- near-interface O vacancy with both H and F added, for a-SiO$_{2}$ on a-InGaZnO$_{4}$, depth in a-InGaZnO$_{4}$ = 1.2 Å, relative to interface 2: HSE06 (remark: one site in one model) total spin magnetization in charge state 0 0.00 μ_B
- O vacancy near the o-HfO$_{2}$(100)/a-SiO$_{2}$ interface, at a depth of 4.4 Å in amorphous SiO$_{2}$ from interface 1, 2-fold coordinated by Si: HSE06 (remark: one site in one model) total spin magnetization in charge state +1 1 μ_B, minimum Si–Si distance across the vacancy (q = +1) 4.68 Å, highest Hirshfeld atomic spin density, on Si, q = +1 0.63 μ_B
- one Cl atom on defective freestanding ML 1H-MoS$_{2}$ (single S vacancy in the top plane), resting site of an atom coming from above: RPBE-D3(0) on r2SCAN+rVV10 geometries total m$_{spin}$ 1 μ_B
- Si on C's site near the interface of SiO2 on the polar faces of 4H-SiC (model 3), 3.0 Å into the 4H-SiC from interface 2, the C face, (000-1), of 4H-SiC against SiO2, at a site bonded to 4 Si: HSE06 (remark: one site in one model) total spin magnetization in charge state +1 1 μ_B, distance from the Si atom to its nearest bonded neighbor, C, in the +1 charge state 1.875 Å, IAO charge of the Si atom, charge state +1 0.21 e, highest Hirshfeld atomic spin density, on Si, q = +1 0.27 μ_B
- substitutional aluminum (Al_Zr) near the interface in an amorphous ZrO$_{2}$-on-Al$_{2}$O$_{3}$ stack, both layers amorphous, at a depth of 1.3 Å in amorphous ZrO$_{2}$ from interface 1, 7-fold coordinated by O: HSE06 (remark: one site in one model) total spin magnetization in charge state +1 0.00 μ_B, distance from the Al atom to its nearest bonded neighbor, O, in the +1 charge state 1.747 Å, IAO charge of the Al atom, charge state +1 1.29 e
- interstitial-type In defect near the boundary of non-crystalline Al$_{2}$O$_{3}$ on non-crystalline InGaZn$_{4}$O$_{7}$, 4.7 Å into the amorphous InGaZn4O7 from interface 2, bonded to 5 O at charge +3: HSE06 (remark: one site in one model; the defect moves or rebonds away from this site) total spin magnetization in charge state +3 0.00 μ_B, distance from the In atom to its nearest bonded neighbor, O, in the +3 charge state 1.999 Å, IAO charge of the In atom, charge state +3 1.13 e
- an O vacancy near the interface of amorphous La2O3 on amorphous SiO2, 3.3 Å into the amorphous SiO2 from interface 1, at a site bonded to 2 Si: HSE06 (remark: one site in one model) total spin magnetization in charge state -2 0.00 μ_B, minimum Si–Si distance across the vacancy (q = -2) 2.48 Å
- one Br atom on free-standing monolayer 1H-WS2 with two S vacancies, one in each face and as close as they can be, where it lands: HSE06-D3(BJ) on r2SCAN+rVV10 geometries total m$_{spin}$ 1 μ_B, computed E$_{g}$ at Γ (79-atom periodic sheet) 1.06 eV
- an In vacancy near the interface of Al2O3 on cation-terminated In0.5Ga0.5As(001), 0.3 Å into the In0.5Ga0.5As from interface 2, the lower cation-terminated (001) face of In0.5Ga0.5As against Al2O3, at a site bonded to 2 As + 3 O: HSE06 (remark: one site in one model) total spin magnetization in charge state -2 1 μ_B, minimum As–As distance across the vacancy (q = -2) 2.96 Å, highest Hirshfeld atomic spin density, on As, q = -2 0.28 μ_B
- interstitial H near the interface of Al2SiO5 on GaN(0001), 2.3 Å into the amorphous Al2SiO5 from interface 2, the N face, (000-1), of GaN against Al2SiO5, bonded to 2 O at charge +1, bonded to 1 Al at charge -1: HSE06 (remark: one site in one model) total spin magnetization in charge state -1 0.00 μ_B, distance from the H atom to its nearest bonded neighbor, Al, in the -1 charge state 1.624 Å, IAO charge of the H atom, charge state -1 -0.27 e
- B_Si substituent at a Si dangling-bond site with three N back-bonds near the Si$_{3}$N$_{4}$/polar-Al$_{0.25}$Ga$_{0.75}$N interfaces, 5.1 Å deep in a-Si$_{3}$N$_{4}$ on N-face Al$_{0.25}$Ga$_{0.75}$N (000$\bar{1}$), interface 2: HSE06 (remark: one site in one model) total spin magnetization in charge state 0 0.00 μ_B, distance from the B atom to its nearest bonded neighbor, N, in the 0 charge state 1.426 Å, IAO charge of the B atom, charge state 0 0.40 e
- an In vacancy near the interface of pseudomorphic In0.5Ga0.5As on InP(001), 6.7 Å into the InP from interface 1, at a site bonded to 4 P: HSE06 (remark: one site in one model; the defect moves or rebonds away from this site) total spin magnetization in charge state +3 0.00 μ_B, minimum P–P distance across the vacancy (q = +3) 2.27 Å
- interstitial-type O defect near the boundary of non-crystalline HfO$_{2}$ on non-crystalline In$_{2}$O$_{3}$, in amorphous In$_{2}$O$_{3}$, 1.0 Å from interface 1, coordinated by 1 Hf and 2 In in charge state +2 and by 2 Hf and 2 In in charge state -2: HSE06 (remark: one site in one model; the defect moves or rebonds away from this site) total spin magnetization in charge state +2 0.00 μ_B, distance from the O atom to its nearest bonded neighbor, Hf, in the +2 charge state 2.024 Å, IAO charge of the O atom, charge state +2 -0.80 e
- interstitial H near the interface of GeO2 on Ge(111), 1.2 Å into the amorphous GeO2 from interface 1, bonded to 1 O at charge +1, bonded to 1 O at charge -1: HSE06 (remark: one site in one model; the H stays a proton, with its electrons on the stack's own atoms) total spin magnetization in charge state -1 0.00 μ_B, distance from the H atom to its nearest bonded neighbor, O, in the -1 charge state 0.972 Å, IAO charge of the H atom, charge state -1 0.38 e
- an Al vacancy near the interface of SiO2 on the polar faces of Al0.25Ga0.75N, 3.1 Å into the Al0.25Ga0.75N from interface 1, the metal face, (0001), of Al0.25Ga0.75N against SiO2, at a site bonded to 4 N: HSE06 (remark: one site in one model) total spin magnetization in charge state -2 1 μ_B, minimum N–N distance across the vacancy (q = -2) 3.47 Å, highest Hirshfeld atomic spin density, on N, q = -2 0.76 μ_B
- La on Si's site near the interface of SiO2 on Si(001) (model 3), at a depth of 2.0 Å in amorphous SiO$_{2}$ from interface 2, 4-fold coordinated by O: HSE06 (remark: one site in one model) total spin magnetization in charge state -1 0.00 μ_B, distance from the La atom to its nearest bonded neighbor, O, in the -1 charge state 2.167 Å, IAO charge of the La atom, charge state -1 1.24 e
- interstitial-type O defect near the boundary of non-crystalline Hf$_{0.5}$Zr$_{0.5}$O$_{2}$ on non-crystalline SiO$_{2}$, on the a-Hf$_{0.5}$Zr$_{0.5}$O$_{2}$ side, 1.2 Å from interface 1, bonds to Zr: 3 at charge +1, 3 at charge -2: HSE06 (remark: one site in one model; the defect moves or rebonds away from this site) total spin magnetization in charge state -1 1 μ_B, distance from the O atom to its nearest bonded neighbor, Zr, in the -1 charge state 2.055 Å, IAO charge of the O atom, charge state -1 -0.78 e, highest Hirshfeld atomic spin density, on O, q = -1 0.51 μ_B
- free-standing graphene with a divacancy rebuilt as three pentagons and three heptagons, 70 sheet atoms per periodic cell: r2SCAN+rVV10 total m$_{spin}$ 0.00 μ_B, radius of the widest straight channel through the sheet (to the nuclei) 1.59 Å, out-of-plane buckling 0.00 Å
- O-vacancy–2F complex near the interface of a HfO$_{2}$ overlayer on Ge(001), 0.4 Å into the amorphous HfO$_{2}$ from interface 1, the upper (001) face of germanium against HfO$_{2}$: HSE06 (remark: one site in one model) total spin magnetization in charge state -2 0.00 μ_B
- Y_Mo–V_Se complex in free-standing monolayer 2H-MoSe$_{2}$: HSE06 (remark: the spin is unsure; may be a broken-symmetry spin state; such sites, shapes and spins missed their lab check) total magnetic moment (spin only) in charge state +1 0.0 μ_B
- La on Si's site near the interface of Si4O5N2 on Si(001), 1.5 Å into the amorphous Si4O5N2 from interface 2, at a site bonded to 1 N + 3 O: HSE06 (remark: one site in one model) total spin magnetization in charge state -1 0.00 μ_B, distance from the La atom to its nearest bonded neighbor, O, in the -1 charge state 2.173 Å, IAO charge of the La atom, charge state -1 1.24 e
- vacant Ga site near the interface of Al$_{2}$O$_{3}$ on a GaAs(001) substrate with Ga termination, GaAs side of interface 1 (upper cation-terminated (001) face, against Al$_{2}$O$_{3}$), 0.1 Å deep, coordinated by 2 As + 3 O: HSE06 (remark: one site in one model) total spin magnetization in charge state 0 1 μ_B, shortest O-As internuclear distance across the vacancy with the defect in charge state 0 1.76 Å, highest Hirshfeld atomic spin density, on As, q = 0 0.62 μ_B
- W replacing Si near the interface of a SiO$_{2}$ overlayer on Si$_{3}$N$_{4}$, mixed N/O coordination (1 N, 3 O), 1.2 Å inside a-SiO$_{2}$ from interface 2: HSE06 (remark: one site in one model) total spin magnetization in charge state +1 1 μ_B, distance from the W atom to its nearest bonded neighbor, O, in the +1 charge state 1.833 Å, IAO charge of the W atom, charge state +1 1.80 e, highest Hirshfeld atomic spin density, on W, q = +1 0.79 μ_B
- near-interface H_i at the GaAs(110)/HfO$_{2}$ interface, 0.0 Å into the GaAs from interface 2, the lower (110) face of GaAs against HfO2, bonded to 1 H at charge +1, bonded to 1 Hf at charge -1: HSE06 (remark: one site in one model) total spin magnetization in charge state -1 0.00 μ_B, distance from the H atom to its nearest bonded neighbor, Hf, in the -1 charge state 1.872 Å, IAO charge of the H atom, charge state -1 -0.27 e
- N_O near the Al$_{2}$O$_{3}$/Al$_{0.25}$Ga$_{0.75}$N(0001) interface, depth 1.0 Å in the amorphous Al$_{2}$O$_{3}$ from interface 1 (Ga-polar (0001) Al$_{0.25}$Ga$_{0.75}$N/a-Al$_{2}$O$_{3}$), site with 2 Al and 1 Ga neighbours: HSE06 (remark: one site in one model) total spin magnetization in charge state -1 0.00 μ_B, distance from the N atom to its nearest bonded neighbor, Al, in the -1 charge state 1.818 Å, IAO charge of the N atom, charge state -1 -1.07 e